Calculated properties

- amorphous In-Ga oxide (In:Ga = 1:1), O vacancy (charge +1; the missing O was bonded to 1 In and 2 Ga; nearest metals Ga at 1.7 Å, Ga at 2.0 Å, In at 2.3 Å, In at 3.5 Å and In at 3.5 Å): HSE06 on r2SCAN geometries (remark: not checked against measurements; a learned potential made the glass; this form is never the stable one in HSE06) standard deviation of the whole ESR pattern from In, Ga and H hyperfine splittings 69.1 mT, standard deviation of the whole ESR pattern from In, Ga and H hyperfine splittings (without the nucleus that adds most) 35.1 mT, participation ratio of the spin (as a share of a cell of about 180 atoms) 0.040
- amorphous Ga-Zn oxide (Ga:Zn = 5:1), O vacancy (charge +1; the missing O was bonded to 2 Ga and 2 Zn; nearest metals Ga at 1.8 Å, Zn at 2.0 Å, Zn at 2.2 Å, Ga at 2.3 Å and Ga at 3.2 Å): LAK on r2SCAN geometries (remark: not checked against measurements; a learned potential made the glass; this form is never the stable one in HSE06) standard deviation of the whole ESR pattern from In, Ga and H hyperfine splittings 105.2 mT, standard deviation of the whole ESR pattern from In, Ga and H hyperfine splittings (without the nucleus that adds most) 5.5 mT, participation ratio of the spin (as a share of a cell of about 170 atoms) 0.036
- amorphous InGaZnO4 with a low mass density of 5.53 g cm⁻³, O vacancy (charge +1; the missing O was bonded to 2 In and 1 Ga; nearest metals In at 2.0 Å, Ga at 2.0 Å, In at 2.7 Å, Ga at 2.9 Å and Zn at 3.3 Å): LAK on r2SCAN geometries (remark: not checked against measurements; a learned potential made the glass; this form is never the stable one in HSE06) standard deviation of the whole ESR pattern from In, Ga and H hyperfine splittings 147.7 mT, standard deviation of the whole ESR pattern from In, Ga and H hyperfine splittings (without the nucleus that adds most) 36.9 mT, participation ratio of the spin (as a share of a cell of about 170 atoms) 0.052
- amorphous In-Zn mixed oxide with a molar In-to-Zn ratio of 1:2, O vacancy holding one H (charge 0; as H on metal; the missing O was bonded to 4 Zn; nearest metals Zn at 1.7 Å, Zn at 1.8 Å, Zn at 2.3 Å, Zn at 3.2 Å and Zn at 3.4 Å): r²SCAN (remark: not checked against measurements; a learned potential made the glass; this form is never the stable one in HSE06) standard deviation of the whole ESR pattern from In, Ga and H hyperfine splittings 548.3 mT, standard deviation of the whole ESR pattern from In, Ga and H hyperfine splittings (without the nucleus that adds most) 5.0 mT, participation ratio of the spin (as a share of a cell of about 160 atoms) 0.042
- amorphous In-Zn oxide (In:Zn = 1:1), interstitial H (charge 0; as H on metal; nearest metals Zn at 1.8 Å, Zn at 1.8 Å, In at 3.6 Å, In at 3.6 Å and Zn at 3.6 Å): HSE06 on r2SCAN geometries (remark: not checked against measurements; a learned potential made the glass; this form is never the stable one in HSE06) standard deviation of the whole ESR pattern from In, Ga and H hyperfine splittings 16.8 mT, standard deviation of the whole ESR pattern from In, Ga and H hyperfine splittings (without the nucleus that adds most) 3.5 mT, participation ratio of the spin (as a share of a cell of about 160 atoms) 0.036
- amorphous In-Ga mixed oxide with a molar In-to-Ga ratio of 3:1, O vacancy holding one H (charge 0; as H on metal; the missing O was bonded to 4 In; nearest metals In at 1.9 Å, In at 2.0 Å, In at 2.4 Å, In at 3.8 Å and In at 3.8 Å): LAK on r2SCAN geometries (remark: not checked against measurements; a learned potential made the glass; it may ionize in a larger cell; this form is never the stable one in HSE06) standard deviation of the whole ESR pattern from In, Ga and H hyperfine splittings 429.9 mT, standard deviation of the whole ESR pattern from In, Ga and H hyperfine splittings (without the nucleus that adds most) 54.4 mT, participation ratio of the spin (as a share of a cell of about 180 atoms) 0.049
- amorphous In-Ga-Zn oxide (In:Ga:Zn = 5:1:6), O vacancy holding one H (charge 0; as H on metal; the missing O was bonded to 3 In and 1 Ga; nearest metals In at 2.2 Å, Ga at 2.5 Å, In at 2.7 Å, In at 2.9 Å and Zn at 3.4 Å): r²SCAN (remark: not checked against measurements; a learned potential made the glass; it may ionize in a larger cell; this form is never the stable one in HSE06) standard deviation of the whole ESR pattern from In, Ga and H hyperfine splittings 52.9 mT, standard deviation of the whole ESR pattern from In, Ga and H hyperfine splittings (without the nucleus that adds most) 22.5 mT, participation ratio of the spin (as a share of a cell of about 160 atoms) 0.061
- amorphous In-Ga mixed oxide with a molar In-to-Ga ratio of 1:5, interstitial H (charge 0; as unbonded H; nearest metals Ga at 2.2 Å, Ga at 2.9 Å, Ga at 3.0 Å, Ga at 3.1 Å and Ga at 3.1 Å): r²SCAN (remark: not checked against measurements; a learned potential made the glass; this form is never the stable one in HSE06) standard deviation of the whole ESR pattern from In, Ga and H hyperfine splittings 22.7 mT, standard deviation of the whole ESR pattern from In, Ga and H hyperfine splittings (without the nucleus that adds most) 4.9 mT, participation ratio of the spin (as a share of a cell of about 180 atoms) 0.016
- amorphous In-Ga mixed oxide with a molar In-to-Ga ratio of 1:2, O vacancy (charge +1; the missing O was bonded to 1 In and 3 Ga; nearest metals Ga at 2.1 Å, In at 2.1 Å, Ga at 2.2 Å, Ga at 2.4 Å and Ga at 3.2 Å): r²SCAN (remark: not checked against measurements; a learned potential made the glass; it may ionize in a larger cell; this form is never the stable one in HSE06) standard deviation of the whole ESR pattern from In, Ga and H hyperfine splittings 431.0 mT, standard deviation of the whole ESR pattern from In, Ga and H hyperfine splittings (without the nucleus that adds most) 20.0 mT, participation ratio of the spin (as a share of a cell of about 180 atoms) 0.039
- non-crystalline In–Ga–Zn oxide with [In]:[Ga]:[Zn] = 2:1:2, interstitial H (charge 0; as H on metal; nearest metals Zn at 1.7 Å, Zn at 2.0 Å, In at 3.1 Å, Ga at 3.1 Å and Zn at 3.3 Å): HSE06 on r2SCAN geometries (remark: not checked against measurements; a learned potential made the glass; the structure isn't a minimum in HSE06; this form is never the stable one in HSE06) standard deviation of the whole ESR pattern from In, Ga and H hyperfine splittings 16.8 mT, standard deviation of the whole ESR pattern from In, Ga and H hyperfine splittings (without the nucleus that adds most) 7.5 mT, participation ratio of the spin (as a share of a cell of about 160 atoms) 0.034
- amorphous Ga-Zn mixed oxide with a molar Ga-to-Zn ratio of 1:5, O vacancy (charge +1; the missing O was bonded to 1 Ga and 3 Zn; nearest metals Ga at 1.5 Å, Zn at 1.9 Å, Zn at 2.2 Å, Zn at 2.3 Å and Zn at 3.4 Å): LAK on r2SCAN geometries (remark: not checked against measurements; a learned potential made the glass; this form is never the stable one in HSE06) standard deviation of the whole ESR pattern from In, Ga and H hyperfine splittings 42.9 mT, standard deviation of the whole ESR pattern from In, Ga and H hyperfine splittings (without the nucleus that adds most) 0.3 mT, participation ratio of the spin (as a share of a cell of about 150 atoms) 0.058
- amorphous Ga2O3, O vacancy (charge +1; the missing O was bonded to 3 Ga; nearest metals Ga at 1.6 Å, Ga at 2.8 Å, Ga at 2.9 Å, Ga at 3.2 Å and Ga at 3.3 Å): LAK on r2SCAN geometries (remark: not checked against measurements; a learned potential made the glass; this form is never the stable one in HSE06) standard deviation of the whole ESR pattern from In, Ga and H hyperfine splittings 218.8 mT, standard deviation of the whole ESR pattern from In, Ga and H hyperfine splittings (without the nucleus that adds most) 6.3 mT, participation ratio of the spin (as a share of a cell of about 180 atoms) 0.019
- amorphous In-Zn mixed oxide with a molar In-to-Zn ratio of 2:1, O vacancy holding one H (charge 0; as H on metal; the missing O was bonded to 4 In; nearest metals In at 2.0 Å, In at 2.2 Å, In at 2.2 Å, In at 2.7 Å and Zn at 3.6 Å): HSE06 on r2SCAN geometries (remark: not checked against measurements; a learned potential made the glass; it may ionize in a larger cell; this form is never the stable one in HSE06) standard deviation of the whole ESR pattern from In, Ga and H hyperfine splittings 265.5 mT, standard deviation of the whole ESR pattern from In, Ga and H hyperfine splittings (without the nucleus that adds most) 132.9 mT, participation ratio of the spin (as a share of a cell of about 170 atoms) 0.056
- non-crystalline In–Ga–Zn oxide with [In]:[Ga]:[Zn] = 1:1:4, interstitial H (charge 0; as H on metal; nearest metals Zn at 1.8 Å, Zn at 2.0 Å, In at 2.4 Å, Zn at 2.6 Å and In at 3.0 Å): LAK on r2SCAN geometries (remark: not checked against measurements; a learned potential made the glass; the structure isn't a minimum in HSE06; this form is never the stable one in HSE06) standard deviation of the whole ESR pattern from In, Ga and H hyperfine splittings 12.1 mT, standard deviation of the whole ESR pattern from In, Ga and H hyperfine splittings (without the nucleus that adds most) 6.8 mT, participation ratio of the spin (as a share of a cell of about 160 atoms) 0.054
- non-crystalline In–Ga–Zn oxide with [In]:[Ga]:[Zn] = 2:1:1, O vacancy (charge +1; the missing O was bonded to 3 In and 1 Zn; nearest metals In at 1.4 Å, In at 2.5 Å, In at 2.6 Å, Zn at 2.6 Å and Zn at 3.6 Å): r²SCAN (remark: not checked against measurements; a learned potential made the glass; it may ionize in a larger cell; this form is never the stable one in HSE06) standard deviation of the whole ESR pattern from In, Ga and H hyperfine splittings 396.7 mT, standard deviation of the whole ESR pattern from In, Ga and H hyperfine splittings (without the nucleus that adds most) 65.8 mT, participation ratio of the spin (as a share of a cell of about 170 atoms) 0.073
- amorphous In-Ga-Zn oxide (In:Ga:Zn = 4:1:1), O vacancy (charge +1; the missing O was bonded to 3 In and 2 Zn; nearest metals In at 2.4 Å, Zn at 2.4 Å, In at 2.5 Å, Zn at 2.5 Å and In at 2.6 Å): r²SCAN (remark: not checked against measurements; a learned potential made the glass; it may ionize in a larger cell; this form is never the stable one in HSE06) standard deviation of the whole ESR pattern from In, Ga and H hyperfine splittings 381.0 mT, standard deviation of the whole ESR pattern from In, Ga and H hyperfine splittings (without the nucleus that adds most) 33.3 mT, participation ratio of the spin (as a share of a cell of about 170 atoms) 0.053
- non-crystalline In–Ga–Zn oxide with [In]:[Ga]:[Zn] = 3:1:1, O vacancy holding two H (charge +1; as two H on metals; the missing O was bonded to 1 In and 3 Zn; nearest metals Zn at 2.0 Å, Zn at 2.1 Å, In at 2.2 Å, Zn at 2.8 Å and Zn at 3.3 Å): HSE06 on r2SCAN geometries (remark: not checked against measurements; a learned potential made the glass; the structure isn't a minimum in HSE06; this form is never the stable one in HSE06) standard deviation of the whole ESR pattern from In, Ga and H hyperfine splittings 15.3 mT, standard deviation of the whole ESR pattern from In, Ga and H hyperfine splittings (without the nucleus that adds most) 6.7 mT, participation ratio of the spin (as a share of a cell of about 170 atoms) 0.045
- amorphous Ga-Zn oxide (Ga:Zn = 1:1), O vacancy holding one H (charge 0; as H on metal; the missing O was bonded to 2 Ga and 1 Zn; nearest metals Zn at 1.8 Å, Ga at 1.9 Å, Zn at 2.5 Å, Ga at 2.8 Å and Ga at 3.3 Å): r²SCAN (remark: not checked against measurements; a learned potential made the glass; this form is never the stable one in HSE06) standard deviation of the whole ESR pattern from In, Ga and H hyperfine splittings 104.8 mT, standard deviation of the whole ESR pattern from In, Ga and H hyperfine splittings (without the nucleus that adds most) 1.8 mT, participation ratio of the spin (as a share of a cell of about 160 atoms) 0.033
- non-crystalline In–Ga–Zn oxide with [In]:[Ga]:[Zn] = 5:1:3, O vacancy (charge +1; the missing O was bonded to 4 In; nearest metals In at 1.9 Å, In at 2.1 Å, In at 2.1 Å, In at 2.5 Å and Zn at 3.2 Å): r²SCAN (remark: not checked against measurements; a learned potential made the glass; the structure isn't a minimum in HSE06; it may ionize in a larger cell; this form is never the stable one in HSE06) standard deviation of the whole ESR pattern from In, Ga and H hyperfine splittings 141.8 mT, standard deviation of the whole ESR pattern from In, Ga and H hyperfine splittings (without the nucleus that adds most) 103.8 mT, participation ratio of the spin (as a share of a cell of about 170 atoms) 0.121
- non-crystalline In–Ga–Zn oxide with [In]:[Ga]:[Zn] = 1:1:2, O vacancy (charge +1; the missing O was bonded to 1 In, 1 Ga and 2 Zn; nearest metals In at 1.6 Å, Zn at 2.3 Å, Zn at 2.5 Å, Ga at 2.7 Å and Zn at 3.5 Å): LAK on r2SCAN geometries (remark: not checked against measurements; a learned potential made the glass; this form is never the stable one in HSE06) standard deviation of the whole ESR pattern from In, Ga and H hyperfine splittings 555.1 mT, standard deviation of the whole ESR pattern from In, Ga and H hyperfine splittings (without the nucleus that adds most) 2.6 mT, participation ratio of the spin (as a share of a cell of about 160 atoms) 0.034
- non-crystalline In–Ga–Zn oxide with [In]:[Ga]:[Zn] = 1:3:6, interstitial H (charge 0; as H on metal; nearest metals Zn at 1.8 Å, Ga at 2.8 Å, Zn at 2.9 Å, Zn at 3.0 Å and Zn at 3.2 Å): r²SCAN (remark: not checked against measurements; a learned potential made the glass; the structure isn't a minimum in HSE06; this form is never the stable one in HSE06) standard deviation of the whole ESR pattern from In, Ga and H hyperfine splittings 20.4 mT, standard deviation of the whole ESR pattern from In, Ga and H hyperfine splittings (without the nucleus that adds most) 1.1 mT, participation ratio of the spin (as a share of a cell of about 150 atoms) 0.028
- non-crystalline In–Ga–Zn oxide with [In]:[Ga]:[Zn] = 1:2:1, O vacancy (charge +1; the missing O was bonded to 1 In and 2 Zn; nearest metals Zn at 1.8 Å, In at 1.8 Å, Zn at 1.9 Å, Ga at 3.5 Å and Ga at 3.7 Å): r²SCAN (remark: not checked against measurements; a learned potential made the glass; this form is never the stable one in HSE06) standard deviation of the whole ESR pattern from In, Ga and H hyperfine splittings 430.8 mT, standard deviation of the whole ESR pattern from In, Ga and H hyperfine splittings (without the nucleus that adds most) 18.3 mT, participation ratio of the spin (as a share of a cell of about 170 atoms) 0.039
- non-crystalline In–Ga–Zn oxide with [In]:[Ga]:[Zn] = 1:4:1, O vacancy holding one H (charge 0; as H on metal; the missing O was bonded to 2 Ga; nearest metals Ga at 1.8 Å, Ga at 2.5 Å, Zn at 2.7 Å, Ga at 2.8 Å and Zn at 3.0 Å): LAK on r2SCAN geometries (remark: not checked against measurements; a learned potential made the glass; this form is never the stable one in HSE06) standard deviation of the whole ESR pattern from In, Ga and H hyperfine splittings 115.9 mT, standard deviation of the whole ESR pattern from In, Ga and H hyperfine splittings (without the nucleus that adds most) 22.1 mT, participation ratio of the spin (as a share of a cell of about 170 atoms) 0.036
- amorphous In-Ga-Zn oxide (In:Ga:Zn = 1:3:2), O vacancy (charge +1; the missing O was bonded to 2 Ga and 1 Zn; nearest metals Ga at 1.7 Å, Zn at 2.9 Å, Ga at 3.0 Å, Ga at 3.1 Å and Ga at 3.3 Å): r²SCAN (remark: not checked against measurements; a learned potential made the glass; this form is never the stable one in HSE06) standard deviation of the whole ESR pattern from In, Ga and H hyperfine splittings 121.1 mT, standard deviation of the whole ESR pattern from In, Ga and H hyperfine splittings (without the nucleus that adds most) 27.7 mT, participation ratio of the spin (as a share of a cell of about 170 atoms) 0.023
- amorphous Ga-Zn oxide (Ga:Zn = 1:2), interstitial H (charge 0; as H on metal; nearest metals Zn at 1.8 Å, Zn at 2.3 Å, Zn at 2.4 Å, Ga at 2.7 Å and Ga at 2.8 Å): LAK on r2SCAN geometries (remark: not checked against measurements; a learned potential made the glass; the structure isn't a minimum in HSE06; this form is never the stable one in HSE06) standard deviation of the whole ESR pattern from In, Ga and H hyperfine splittings 18.1 mT, standard deviation of the whole ESR pattern from In, Ga and H hyperfine splittings (without the nucleus that adds most) 2.1 mT, participation ratio of the spin (as a share of a cell of about 160 atoms) 0.030
- non-crystalline In–Ga–Zn oxide with [In]:[Ga]:[Zn] = 3:2:1, O vacancy (charge +1; the missing O was bonded to 2 In and 2 Ga; nearest metals In at 2.1 Å, Ga at 2.3 Å, In at 2.3 Å, Ga at 2.4 Å and In at 3.0 Å): LAK on r2SCAN geometries (remark: not checked against measurements; a learned potential made the glass; it may ionize in a larger cell; this form is never the stable one in HSE06) standard deviation of the whole ESR pattern from In, Ga and H hyperfine splittings 380.2 mT, standard deviation of the whole ESR pattern from In, Ga and H hyperfine splittings (without the nucleus that adds most) 43.5 mT, participation ratio of the spin (as a share of a cell of about 170 atoms) 0.062
- amorphous In-Zn mixed oxide with a molar In-to-Zn ratio of 1:3, O vacancy (charge +1; the missing O was bonded to 1 In and 3 Zn; nearest metals Zn at 1.9 Å, Zn at 2.0 Å, Zn at 2.4 Å, In at 2.6 Å and Zn at 3.1 Å): r²SCAN (remark: not checked against measurements; a learned potential made the glass; it may ionize in a larger cell; this form is never the stable one in HSE06) standard deviation of the whole ESR pattern from In, Ga and H hyperfine splittings 25.6 mT, standard deviation of the whole ESR pattern from In, Ga and H hyperfine splittings (without the nucleus that adds most) 21.2 mT, participation ratio of the spin (as a share of a cell of about 150 atoms) 0.142
- non-crystalline In–Ga–Zn oxide with [In]:[Ga]:[Zn] = 4:2:3, interstitial H (charge 0; as H on metal; nearest metals In at 2.0 Å, In at 2.2 Å, Ga at 2.3 Å, In at 2.5 Å and In at 3.3 Å): LAK on r2SCAN geometries (remark: not checked against measurements; a learned potential made the glass; this form is never the stable one in HSE06) standard deviation of the whole ESR pattern from In, Ga and H hyperfine splittings 25.5 mT, standard deviation of the whole ESR pattern from In, Ga and H hyperfine splittings (without the nucleus that adds most) 19.0 mT, participation ratio of the spin (as a share of a cell of about 170 atoms) 0.034